Formula	Space group	Method	Remark	Fermi-level limit for hole doping measured upward from the top of the valence band [eV]	n-type doping limit below the CBM [eV]
SrK₂P₄O₁₂	I4̄	r2SCAN with HSE06 band edges	only lower bounds	1.78	2.60